First-principles data

PdCuSnSb (space group P3m1) by DFT (PBEsol) -> mass density 8.857 g/cm^3, avg. NN distance rNN 2.660 Å, cell parameter a 4.113 Å, c lattice constant 5.252 Å, average distance from the Cu site to its 8 nearest neighbors 2.681 Å
ScAlGaN3 (space group P3m1) by DFT (PBEsol) -> volume per atom 10 Å³ per atom